We ran r2SCAN+rVV10 on the removal of one surface atom as SiF4(g) on rearranged bare β-Si3N4(0001) after 3-for-1 replacement of nitrogen by fluorine (2.7 N replaced per nm²) (A = 1.50 nm² per surface cell) (remark: not checked against measurements; a rebuilt layer, which a real surface needn't reach; an upper bound; this coverage is unstable against its neighbours, or a lower structure was missed) and found that its removal energy (at the easiest site found, with any ligands taken from the surface) is 5.67 eV.

When the removal of one surface atom as AlCl3(g) on initially bare amorphous Al2O3, after adsorbing 5.4 HCl per nm² (1.11 nm² cell) is calculated with rev-vdW-DF2//r2SCAN+rVV10 (remark: not checked against measurements; a rebuilt layer, which a real surface needn't reach; an upper bound; one patch of a glass that a learned potential made), the removal energy (at the easiest site found, with any ligands taken from the surface) is 2.67 eV.

We ran RPBE//r2SCAN+rVV10 on the removal of one surface atom as H2O(g) on fluorinated m-ZrO2(001), 7.5 bridging F nm⁻², after an uptake of 7.5 HF nm⁻² (A = 1.07 nm² per surface cell) (remark: not checked against measurements; a rebuilt layer, which a real surface needn't reach; an upper bound) and found that its removal energy (at the easiest site found, with any ligands taken from the surface) is 0.30 eV.

When the removal of one surface atom as Ni(g) on N/Ni(100) with 16.7 N atoms nm⁻² adsorbed on the originally clean surface (A = 0.96 nm² per surface cell) is calculated with rev-vdW-DF2//r2SCAN+rVV10 (remark: not checked against measurements; a rebuilt layer, which a real surface needn't reach; an upper bound; its electronic state is in doubt), the removal energy (at the easiest site found, with any ligands taken from the surface) is 6.30 eV.